Calculated properties

| crystal | symmetry | system | functional | remark | result |
|---|---|---|---|---|---|
| yttrium silver selenide (YAgSe2) | P-421m, #113 | (100)-oriented surface, 13.2 Å thick film | HSE06 | - | surface energy γ 0.5 J m-2 |
| ordered In0.6Ga0.4As0.3P0.3Sb0.4 | C222, #21 | - | PBEsol | doubtful: it relaxed to a cell whose proportions differ from the given one's by over 8% | cell volume per atom 27 Å³/atom |